First-principles data

At the r²SCAN+U level, Cu3NiO4 (P-1) shows a largest atomic magnetic moment of 1.64 μ_B and a magnetisation μ_0M of 0.02 T.

According to HSE, Tl3Mg2OsO9 (P-3c1) has a density of 9.34 g/cm³ and a formation energy with respect to competing phases of 32 meV per atom.

At the r²SCAN+rVV10 level, anti-Ruddlesden–Popper Ca4As2O shows a shear modulus μ of 47 GPa and a tensile modulus of 113 GPa.

At the r²SCAN+U level, the (01-12) face of manganese(III) oxide (Mn2O3) (R-3) (remark: perhaps lowered by a distortion) shows a surface energy per unit area of 1.20 J/m^2.

According to r²SCAN, Cs9TaAs8I6 (P4) has a clamped-ion permittivity ε_∞ computed with the r2SCAN functional of 3.61.

At the r²SCAN level, Zr2WMn2Fe (Cmcm) shows a heat of formation of -0.08 eV atom⁻¹.

According to r²SCAN+rVV10, Zn3HfPN5 (Cc) has a mean atomic volume of 11.4 A^3/atom.

At the PBEsol+DMFT at 600 K with a fixed double counting, paramagnetic level, Y2MgCo5Ni4 (R3m) (double counting: fixed, bands: pbesol, kelvin: 600) shows a DMFT gap in the paramagnetic phase of 0.0 eV, a correlation-induced mass enhancement calculated with DMFT of 2.01, a γ_DMFT per f.u. of 97.8 mJ/(mol K²), a largest dynamically screened local magnetic moment along a single axis in the paramagnetic phase (DMFT) of 0.79 μ_B and a max. local √⟨m_z²⟩ (DMFT) of 1.56 μ_B.

According to r²SCAN, La3Ti4N8 (I4/mmm) has a magnetization M of 0.00 Bohr magnetons per atom.

At the GGA-PBEsol level, the LiZr10CoPd10Pb10 (010) surface (C222) shows a surface energy per unit area of 1.37 J/m^2.

At the r²SCAN level, Ta15MnC16 (Im-3m) shows a bulk modulus B_0 of 319 GPa.

At the HSE level, As2TeSeS (P21/c) shows a calculated E_g (direct) of 1.73 eV and a calculated band gap with SOC of 1.55 eV.

According to r²SCAN, RuCu3Si3 (P63/mmc) has a mean atomic volume of 14.2 A^3/atom.

According to r²SCAN+DMFT at 600 K, paramagnetic, Mg3VO4 (I4132) has a max. local √⟨m_z²⟩ (DMFT) of 2.98 μ_B, a largest dynamically screened local magnetic moment along a single axis in the paramagnetic phase (DMFT) of 2.90 μ_B and a DMFT band gap in the paramagnetic phase of 3.9 eV.

According to GW (G₀W₀@HSE06), Cs2Cd3S6 (C2/c) (start: HSE06) has a calculated bandgap of 3.63 eV.

According to r²SCAN+rVV10, the (211) surface of AgCu2SbS4 (I-42m) has a surface energy per unit area of 0.53 J/m^2.

At the r²SCAN level, La2CuSiN4 (P-1) (treated as non-magnetic) shows a density of 5.92 g/cm³ and a cohesive energy of the solid of 5.59 eV atom⁻¹.

According to r²SCAN, MgTaN2 (R-3m) has a heat of formation of -1.27 eV atom⁻¹.

According to r²SCAN, Cu2MoO6 (P-1) has a mean atomic volume of 14.3 A^3/atom.

According to r²SCAN, BaSn2O5 (P212121) has a mean atomic volume of 14.8 A^3/atom.

According to r²SCAN, La2SiO4 (Pc) has a heat of formation of -3.33 eV atom⁻¹.

At the HSE level, CdZn3Si4As8 (P1) shows a calculated bandgap of 1.82 eV.

At the r²SCAN level, NaCdP (P63/mmc) shows a relative energy of the half-Heusler phase of -22 meV per atom.

According to the RPA on a reaction (on r²SCAN's orbitals), cubic BaNbO3 (reaction: release_O2) has a ΔE_RPA for O2 evolution of 9.58 eV per molecule.

According to r²SCAN+U, FeRuO4 (P2/c) has a mean atomic volume of 10.3 A^3/atom.

According to r²SCAN, the NiPt (112) surface (I41/amd) has a vacuum work function of 5.15 eV.

At the r²SCAN, harmonic level, LiBeP (P63/mmc) shows a min ω_opt(Γ) (r2SCAN, < 0 if imaginary) of 113 cm⁻¹, a highest q = 0 phonon frequency from the analytic part of the r2SCAN dynamical matrix of 697 cm⁻¹, a DFT (r2SCAN) frequency of the lowest-lying period-doubling lattice mode (imaginary taken as negative) of 74 cm⁻¹, a largest-magnitude imaginary frequency in the r2SCAN phonon spectrum (shown as negative, 0 if none) of 0 cm⁻¹, a highest lattice vibrational frequency from the r2SCAN meta-GGA of 745 cm⁻¹ and an average phonon frequency (r2SCAN) of 339 cm⁻¹.

According to r²SCAN, the TaMn2Fe6 (110) surface (I41/amd) has a vacuum work function of 4.03 eV.

According to r²SCAN, Ca2Cu2Si (C2/c) has a bulk modulus B_0 of 61 GPa.

According to r²SCAN, LaAu3C3 (C2/m) has a magnetization M of 0.00 Bohr magnetons per atom.

At the HSE level, wurtsalt ZnZrN2 (P3m1) shows a calculated E_g (direct) of 3.94 eV.

According to r²SCAN, In2WO3 (Cmcm) has a heat of formation of -1.52 eV atom⁻¹.